First-principles data

formula  system  functional  remark  initial-state ΔBE(O 1s) vs. the O mean in the defect-free film [eV]  defect-induced initial-state shift in the O 1s binding energy of the same atom [eV]
melt-quenched amorphous InGaZnO₄ (quench rate 270 K/ps)  O atom (bonded to 3 Ga; 3.38 Å from the defect) at an O vacancy (charge 0; the missing O was bonded to 1 In, 1 Ga and 2 Zn; nearest metals Zn at 1.8 Å, Ga at 1.9 Å, In at 2.0 Å, Zn at 2.5 Å and Zn at 3.7 Å)  r2SCAN  not checked against measurements; a learned potential made the glass; with the core hole its sign may differ  0.07  0.00